Q: What does r2SCAN+rVV10 give for SrMn$_{2}$P$_{2}$ (#164)?
A: The crystallographic density D$_{x}$ is 4.13 g/cm3 and the energy of cohesion is 4.17 eV atom⁻¹.

Task: estimate the a photovoltaic cell's simulation (drift-diffusion, with HSE06's gap and AMSET on r2SCAN's bands) result for trigonal Te (P3121).
Answer: power conversion efficiency under 638 nm laser illumination 4.6 %, J–V curve fill factor at a laser wavelength of 638 nm 51 %, J$_{sc}$/P$_{in}$ (638 nm laser) 515 mA/W and open-circuit voltage (V$_{OC}$) at a laser wavelength of 638 nm 0.17 V

Q: What does DFT (r2SCAN) give for YScMnNiIr (#14) (nonmagnetic calculation)?
A: The crystallographic density D$_{x}$ is 8.40 g/cm3, the energy of cohesion is 4.93 eV atom⁻¹ and the DOS(E$_{F}$) is 1.07 per eV per atom.

Q: What does DFT (r2SCAN) give for V$_{3}$SnSb$_{2}$ (#11)?
A: The heat of formation is -0.12 eV atom⁻¹.

Q: What does r2SCAN+rVV10 give for Pd$_{14}$Ag$_{4}$Hg$_{16}$Cd$_{15}$S$_{10}$ (#115)?
A: The magnetic moment is 0.00 μB/atom.

Q: What does DFT (r2SCAN) give for orthorhombic BaLaTaO₅ (#62) (treated as non-magnetic)?
A: The mean atomic volume is 15.5 A^3/atom.

Task: estimate the G0W0 from r2SCAN result for beryllium silicon nitride (#155).
Answer: theoretical direct QP gap (G₀W₀+SOC) 5.76 eV and theoretical G₀W₀+SOC gap difference E$_{g}$(direct) − E$_{g}$(fundamental) 0.00 eV

Task: estimate the DFT (r2SCAN) result for the (010) surface plane of Cd$_{3}$NiCr$_{8}$S$_{16}$ (#9).
Answer: vacuum work function 5.17 eV